Simulation summary

ordered In0.5Al0.25Ga0.25Te (C2) / PET-MAD-S 1.6 (machine-learned potential) (remark: doubtful: it relaxed to a cell whose proportions differ from the given one's by over 8%) / lowest q = 0 optical phonon frequency ν_opt (minus sign if imaginary): 17.17 cm^-1
lanthanum aluminum carbide (LaAl2C2) (P-3m1) / HSE06 / lowest q = 0 optical phonon frequency ν_opt (minus sign if imaginary): 181.2 cm^-1